aqueous-phase H<sub>2</sub>SO<sub>4</sub> attack cleaving the Ti–N linkage of the Ti(OH)<sub>3</sub>-NHTi(OH)<sub>3</sub> cluster representing an oxidized titanium nitride surface, 3 further explicit waters, etchant at 1 mol/L, its parts already together, a path on which the metal first binds the new group by LC-ωPBE-D3(BJ)/SMD//B3LYP-D4 (remark: this method missed its lab check; includes the metal's uptake of water; the metal may hold too few waters; forms with a further bridge, which can be much lower, were left out) => Gibbs energy of the reactant complex relative to the separated reactants (25 °C) -85.3 kJ/mol, Gibbs energy of the first transition state relative to the separated reactants (Ti-O forms, 25 °C) -68.6 kJ/mol, Gibbs energy of the second transition state relative to the separated reactants (Ti-O forms, 25 °C) -77.6 kJ/mol, Gibbs energy of the third transition state relative to the separated reactants (Ti-N breaks, 25 °C) -57.2 kJ/mol
gas-phase adduct of Ta(CH<sub>3</sub>O)<sub>4</sub>(NH<sub>2</sub>) with NH<sub>3</sub> preceding protonolysis to Ta(CH<sub>3</sub>O)<sub>3</sub>(NH<sub>2</sub>)<sub>2</sub> and CH<sub>3</sub>OH, singlet by ωB97X-D3(BJ) => H-O distance (bond that the reaction forms) 2.25 Å, H-O Mayer bond order (bond that the reaction forms) 0.00
the transition state of the gas-phase ligand exchange RuF5 + SiH(CH3)3 → RuHF4 + SiF(CH3)3, quartet path by ωB97X-D3(BJ) => magnitude of the imaginary frequency 207 cm-1, Ru-Si distance (additional bond between the two reactants) 2.97 Å, Ru-Si Mayer bond order (additional bond between the two reactants) 0.18, total Hirshfeld charge on the first reactant's atoms -0.27 e, net spin population on the first reactant's atoms 3.01
MgZnO<sub>2</sub>:Si (space group Pmc2₁) with Si substituting 12.5% of Mg, [Si_Mg] = 2.6×10²¹ cm⁻³, ordered alloy, periodic array of neutral dopants, at the undoped r2SCAN lattice, no spin-orbit coupling by LAK on r2SCAN geometries (remark: not checked against measurements) => band velocity relative to the undoped band's (corrected for the array's band folding, at the Fermi surface) 0.86, spectral weight kept by the unfolded band (at the Fermi surface) 86 %, share of the band on Si (at the Fermi surface) 1.4 %, share of the band on the replaced atom before doping (at the Fermi surface) 0.9 %
(V_O + F) near the interface of amorphous SiO<sub>2</sub> with overlying monoclinic HfO<sub>2</sub>(001), 0.8 Å into the monoclinic HfO2 from interface 2 by r²SCAN (remark: one site in one model; includes a wider rearrangement of the stack; not checked against measurements) => binding energy (positive if bound) relative to interstitial F 3.4 Å into the monoclinic HfO2 (Fermi level at the CBM of monoclinic HfO2) 1.54 eV
HfZrO<sub>4</sub> [Pc], tungsten dopant on a hafnium site neighboring a fluorine dopant on an oxygen site, polar orthorhombic phase, Hf and Zr in alternate (001) planes, charge +1, spin 1, on the O site with 2 Hf and 1 Zr at a mean 2.11 Å, about C1 symmetry, nucleus: Hf with 7 O at 2.03 to 2.24 Å, 3.42 Å from the atom with the most spin by HSE => net spin on the atom (in its Voronoi cell) 0.004 electrons, net d spin on the atom (in its PAW sphere) 0.003 electrons
ZnS [F-43m], magnesium on the zinc site at the undissociated screw dislocation, Burgers vector 1/2⟨110⟩, line along ⟨110⟩, core structure: shuffle set, in the middle of a six-membered ring, one defect per 15.2 Å of line by HSE06 on r2SCAN geometries (remark: the same calculation in r2SCAN missed its lab check in Si) => binding energy to the dislocation (positive if they attract, charge 0) 0.31 eV
4H-SiC, oxygen interstitial defect neighboring a magnesium dopant on a silicon site, 4H polytype, charge -1, spin 1/2, on the quasi-cubic site of Si, about Cs symmetry, nucleus: Si with 1 O at 1.63 Å and 3 C at 1.84 to 1.85 Å, 2.63 Å from the atom with the most spin by HSE (remark: the isotropic part lacks core polarization) => isotropic ²⁹Si hyperfine coupling a -57.0 MHz, axial ²⁹Si hyperfine coupling b (A∥ = a + 2b) -4.23 MHz
glassy SnO<sub>2</sub>, over 5 cells of 105 atoms by PBE0-D3(BJ) on r2SCAN+rVV10 geometries (remark: a learned potential made the glass) => calculated median gap at Γ with tail states 2.98 eV
rearranged form of amorphous Si3N4 with NH2 and NH, recoil ejection of N from the surface, kick along the outward normal to the N atom, which has 3 N-Si bonds to the surface and lies 2.80 Å below the highest atom, 1.16 nm² cell at 0 K by r2SCAN molecular dynamics (remark: not checked against measurements; a learned potential made the glass) => outward kinetic energy left to the N once it has escaped (estimated after a recoil of 11.79 eV) 0.50 eV, outward kinetic energy left to the N once it has escaped (estimated after a recoil of 13.94 eV) 2.94 eV
ZrO<sub>2</sub>:V,N (P21/c monoclinic) with 3.12% cation-site V and 1.56% anion-site N, stress-free, one quasi-random Zr31VO63N cell by r2SCAN+rVV10 => density 5.799 g/cm³, effective polar phonon frequency 346 cm-1
oxygen in-diffusion at the N-terminated ε-TaN(10-11) surface, the most weakly bound atom of an adsorbed layer of 4.8 O atoms/nm² (4 per cell), with the others left on the surface, from its most stable site up to 2.15 Å deep to that 2.15 to 4.3 Å deep by r2SCAN+rVV10 on rescaled rev-vdW-DF2 geometries (remark: not checked against measurements; metastable, as a structure with another adatom moved lies lower; the saddle leads to a state with a displaced host atom) => overall barrier (without zero-point energy) 2.87 eV
MgF<sub>2</sub> (110), reaction Mg(THF)* + THF(g) → Mg(THF)2* at a top Mg atom (originally bonded to 5 F), 1.58 nm² cell by rev-vdW-DF2//r2SCAN+rVV10 (remark: not checked against measurements; a state may be metastable) => reaction energy of the ligand's uptake 0.23 eV
the reaction CH3CH2OH* + F* → CH3CH2O* + HF* on Rh(111) precovered with 9.9 F per nm², 1.01 nm² cell by RPBE//rev-vdW-DF2 (remark: it binds differently on the clean surface) => energy of the transition state less that on the clean surface, both relative to the gas 0.74 eV
elementary step CH<sub>2</sub>CCHNCH<sub>2</sub>* → CH<sub>2</sub>CCHNCH* + H* on the Al/Cu-terminated θ-CuAl<sub>2</sub>(101) surface by harmonic transition-state theory on optB88-vdW//rev-vdW-DF2 (remark: the same calculation in rev-vdW-DF2 missed its lab check on barriers) => log10 of the forward rate constant in s⁻¹ (200 °C) 2.6, log10 of the forward rate constant in s⁻¹ (300 °C) 4.5, log10 of the forward rate constant in s⁻¹ (400 °C) 5.8, log10 of the backward rate constant in s⁻¹ (300 °C, per site at unit coverages) 8.5, log10 of the reaction probability per collision from the gas (300 °C) 0.0
substitutional zinc (Zn_Hf) near the interface in an amorphous HfO<sub>2</sub>-on-InGaZnO<sub>4</sub> stack, both layers amorphous, 1.3 Å into the amorphous HfO2 from interface 2, at a site bonded to 6 O by TASK (remark: one site in one model; includes a wider rearrangement of the stack; involves a charge at which the stack's own anions bond to each other; the same calculation in HSE06 missed its lab check) => transition level above valence band of amorphous InGaZnO4 (0/-2) 1.16 eV
an adatom of In on free-standing monolayer 1T-PtS2 by rev-vdW-DF2 (remark: such values missed their lab check) => transition level above valence band (+1/0) 1.24 eV, transition level below conduction band (+1/0) 0.52 eV, transition level relative to the vacuum level (+1/0) -5.32 eV
an O vacancy with added 2 H near the interface of SiO2 on Si(001) (model 3), 5.6 Å into the amorphous SiO2 from interface 1 by TASK (remark: one site in one model; one charge is only metastable; the passivant doesn't stay bonded at the defect; includes a wider rearrangement of the stack; its rebonding leaves an atom further out short of a bond; the defect moves or rebonds away from this site; its depth differs with its charge; the same calculation in HSE06 missed its lab check) => transition level above valence band of Si (+3/+2) -4.10 eV
hcp-Ru (21-31) twin boundary (solute: Sn), substituting for Ru, 3.21 solute atoms per nm² by r²SCAN => shortest Sn-Ru distance 2.61 Å, Bader charge of the Sn solute 0.59 e, expansion normal to the boundary, relative to the clean one 0.19 Å
orthorhombic Sb<sub>2</sub>Se<sub>3</sub> [Pnma], tantalum interstitial defect by r2SCAN+rVV10 with HSE06 band edges (remark: a lower state may be missing; an unsure finite-size correction) => zero phonon line (hole capture at charge +4) 0.80 eV
Si, substitutional tellurium neighboring substitutional antimony, in its lowest form at each charge by r²SCAN (remark: the pair may not be bound) => transition level above valence band (+2/+1) 0.08 eV, pressure coefficient of the transition level's height above the valence band (+2/+1) -10 meV/GPa, pressure coefficient of the transition level's depth below the conduction band (+2/+1) -7 meV/GPa
non-crystalline InGaZnO<sub>4</sub>, O atom (bonded to 2 Ga and 1 Zn; 2.49 Å from the defect) at an O vacancy with one H 2.4 Å away (charge -1; as H on metal; the missing O was bonded to 3 In and 1 Ga; the metals nearest to the vacant site are Ga at 1.4 Å, In at 1.9 Å, In at 2.1 Å, In at 2.5 Å and Ga at 3.4 Å) by r²SCAN (remark: such values missed their lab check; a learned potential made the glass; it may ionize in a larger cell; metals trap two of the electrons, and in HSE06 such forms are almost never as stable as charge +1) => quadrupole coupling C_Q of ¹⁷O 5.56 MHz, field-gradient asymmetry η 0.44
Nb<sub>3</sub>Al [Pm-3n], isolated [100] wire in vacuum, 0.42 nm in diameter,, 4 atoms per repeat, as AlNb3, 300 K, current along the wire by r²SCAN (remark: not checked against measurements; gapped, so only thermal carriers conduct and the value is very unsure; another spin state competes) => ballistic conductance 0.0008 G₀, ballistic conductance per cross-sectional area 0.0005 ×10¹⁵ S/m², ratio to the bulk's ballistic conductance per area 0.0005, ratio to the bulk's conductivity (at the same constant relaxation time) 0.0003
perovskite (BaTiO<sub>3</sub>)_8 containing 1 Ba-site Na and 1 Ti-site Ta, one quasi-random cell, stress-free, space group Cm by r2SCAN+rVV10 (remark: not checked against measurements) => effective coordination number of Na 10.7, largest displacement of Na from its ideal site 0.27 Å, mean bond length of Ti 1.948 Å, shortest bond of Ti 1.837 Å, effective coordination number of Ti 5.1, largest displacement of Ti from its ideal site 0.24 Å
(101)-oriented alpha-cristobalite SiO<sub>2</sub> with 4.9 Q3 Si-OH surface sites per nm², band of the Si-O stretch of O bonded to Hf and Si (mixed with the Hf-O stretch of O bonded to Hf and Si; one mode per cell) at the reacting site after the step O-HfBr3* + H2O → O-HfBr2(OH)* + HBr (earlier: HfBr4 binds at O-H and loses Br as HBr), 1.6 nm² cell by GGA-PBEsol (remark: such values missed their lab check in r2SCAN+rVV10; the product may have lower forms) => harmonic wavenumber 1023 cm-1
amorphous In-Ga mixed oxide with a molar In-to-Ga ratio of 1:2, O atom (bonded to 2 In and 1 Ga; 2.90 Å from the defect) at an O vacancy (charge 0; the missing O was bonded to 2 In and 1 Ga; nearest metals Ga at 1.5 Å, In at 1.8 Å, In at 2.3 Å, Ga at 3.4 Å and Ga at 3.4 Å) by r²SCAN (remark: not checked against measurements; a learned potential made the glass; with the core hole its sign may differ) => initial-state O 1s binding-energy shift (relative to its element's mean in the defect-free film) -0.34 eV, initial-state O 1s binding-energy shift (relative to the same atom without the defect) -0.07 eV
adsorbed Ir(CH<sub>2</sub>CHCHCH<sub>2</sub>) on Ir(100) by r2SCAN+rVV10//rev-vdW-DF2 (remark: the same calculation in rev-vdW-DF2 missed its lab check) => formation energy (against Ir(s), CH4(g) and H2(g)) 2.79 eV
interfacial Zr in the Rh(111)/Ta-TaN(0001) coincidence interface (Ta-terminated TaN, WC structure type), one solute atom per 1.00 nm², matched at 16:13 surface cells, rotated by 13.9°, TaN strained by 1.5% and 1.5% by r²SCAN (remark: this method missed its lab check; an idealized interface, with no sites tried inside the TaN; the host has moments that may be an artifact; the conductor would break within itself first) => Rice-Wang change in the work of separation per solute atom (negative if embrittling) (solute on the TaN fracture surface) 1.91 eV, change in the work of separation per area (solute on the TaN fracture surface) 0.31 J/m²
Fe [Im-3m], Cl–vacancy complex, ferromagnetic, Cl next to 14 Fe by RPBE => vibrational energy ħω of Cl in the fixed host (lowest of three modes) 7 meV, vibrational energy ħω of Cl in the fixed host (middle of three modes) 7 meV, vibrational energy ħω of Cl in the fixed host (highest of three modes) 7 meV
Sc_Pd in the outermost atomic layer of Pd(111) by BEEF-vdW on rescaled rev-vdW-DF2 geometries (remark: the same calculation in rev-vdW-DF2 missed its lab check on pure metals) => substitution energy (Sc taken from solid Sc, Pd returned to solid Pd) -3.41 eV, segregation energy (from the like site 4.5 Å deep, negative if this site is favored) 0.35 eV
PtAl<sub>2</sub> [Fm-3m], tin dopant on an aluminum site by r²SCAN (remark: not checked against measurements) => solution energy (against bulk Sn and bulk Al) 0.76 eV
gas-phase dissociation ZrCl3(dmae)⁺ (rearranged) → ZrCl3⁺ + dmae, dmae: 2-dimethylaminoethoxo by ωB97M-V//ωB97X-D3(BJ) (remark: not checked against measurements) => dissociation energy at 0 K 5.07 eV